First-principles data

| crystal | space group | functional | result | observed |
|---|---|---|---|---|
| SiO2 | Pm, #6 | DFT (PBE) | formation energy per atom -2.74 eV/atom | SiO2 (alpha quartz, P3121): formation enthalpy = -910.94 kJ/mol, or -3.1471 eV/atom |
| Sn | Cmce, #64 | DFT (r2SCAN) | mass density 5.25 g/cm3; energy above the lowest-energy combination of other phases 85 meV atom⁻¹; cohesive energy 3.18 eV/atom; DOS at the Fermi level 0.00 per eV per atom | Sn (I41/amd): cohesive energy = 301.7 kJ/mol; Sn (white tin, I41/amd): density = 7.3 g/cm³ (293 K) |
| strontium iron oxide (SrFeO4) | I41/amd, #141 | r2SCAN+U | maximum local moment m_max 1.38 μB; μ_0M_s 0.00 T; E(lowest non-FM order) − E(FM) -12 meV per magnetic atom | - |
| Li2Mn2OS2 | I4/mmm, #139 | r2SCAN+rVV10 | calculated VBM–CBM gap 1.25 eV | - |
| RbPF6 | C2/c, #15 | DFT (PBE) | magnetic moment 0.00 μ_B/atom | - |
| potassium thallium nickel chloride (KTlNi2Cl6) | Fm-3m, #225 | r2SCAN+rVV10 | mass density 4.38 g/cm3; energy above the lowest-energy combination of other phases 33 meV atom⁻¹; cohesive energy 3.46 eV/atom | - |
| K2NbO3F | I4mm, #107 | DFT (r2SCAN) | mass density 3.69 g/cm3; energy above the lowest-energy combination of other phases -4 meV atom⁻¹; cohesive energy 5.33 eV/atom | - |
| CsSnBi | Pnma | DFT (PBE) | formation energy per atom -0.29 eV/atom | - |
| intermetallic MgCo7 | Im-3m, #229 | DFT (r2SCAN) | magnetic moment 1.60 μ_B/atom | - |
| copper vanadium nitride (CuVN2) | I-42d, #122 | hybrid DFT (HSE06) | calculated VBM–CBM gap 0.44 eV | - |
| cesium chromium iodide (CsCrI3) | Pbcn, #60 | r2SCAN+rVV10 | calculated VBM–CBM gap 0.67 eV | - |
| (H2SO4)(N3S4)(HSO4) | P1, #1 | r2SCAN+D4 | atomic volume 14.2 Å³/atom | - |